TaSi2C3 (I-4m2), (100) surface, 6.3 Å film by r²SCAN → average nearest-neighbor distance 1.886 Å, slab thickness d between the centres of the outermost atoms 5.643 Å, minimum distance between any two atoms 1.790 Å
wurtz-stannite Cu2MnSiS4, Te at the S position (site 2 of 3), 1-in-16 replacement by SevenNet-0 (machine-learned potential) → substitutional energy 1.21 eV
tetragonal LaRuIrB2 (I-4m2), (100) slab, slab thickness = 3.9 Å by HSE06 → density of states within about 0.2 eV of the Fermi energy 0.605 states/eV per atom
trigonal Ti3S4Se2 (P3m1), Te at the Se position (site 2 of 2), 1-in-8 replacement by rVV10 → density of states within about 0.4 eV of the Fermi energy 0.339 states/eV per atom
monoclinic GdO2 (C2/m), (010) slab, slab thickness = 3.9 Å by SevenNet-l3i5 (machine-learned potential) → γ_surf 0.96 J m-2
Y6Ga2Al (P-62m) by PBEsol → density of states within about 0.4 eV of the Fermi energy 1.265 states/eV per atom
trigonal BaZn2Bi2 (P-3m1) by HSE06 → calculated band gap 0.00 eV
rhombohedral AgCrTe2 (R-3m), (11-20) slab, slab thickness = 5.9 Å by HSE06 → largest on-site spin moment 3.696 Bohr magnetons
orthorhombic Cd3Zn2S4Te (Imm2), neutral antisite Zn on the Cd sublattice (site 1 of 3), supercell size: 30 atoms, reference: pure elements by vdW-DF2 (remark: doubtful: it includes the strain energy of another functional's geometry) → E_form -0.69 eV
tetragonal CdHgS2 (I-42d), Ga at the Cd position, 1-in-8 replacement by HSE06 → calculated maximum gap around the Fermi energy 1.099 eV, calculated HOMO-LUMO energy gap ΔEHL 0.000 eV
monoclinic HgZn5Se3Te3 (Cm), neutral Se monovacancy (next to 2 Hg and 2 Zn), supercell size: 36 atoms, reference: pure elements by r²SCAN → E_form 1.92 eV
hexagonal Cu3Al (P6_3/mmc), (10-10) slab, slab thickness = 8.9 Å by r²SCAN → γ_surf 1.49 J m-2
tetragonal FeCo3Ga2 (P4/mmm) by SCAN+rVV10 → density of states within about 0.2 eV of the Fermi energy 0.344 states/eV per atom, DOS spin polarization near EF 31.77 %, largest on-site spin moment 2.957 Bohr magnetons
cotunnite (PbCl2) (Pnma), (110) surface, 5.4 Å film by PBEsol → γ_surf 0.19 J m-2
tetragonal ZnAs2 (zinc diarsenide) (P4_32_12), (001) slab, slab thickness = 9.7 Å by HSE06 → IP 5.09 eV
TiCoPtGa, (100)-cut slab, approximately 10 Å thick, with Al on the outermost Ga sites by BEEF-vdW → work function Φ 4.43 eV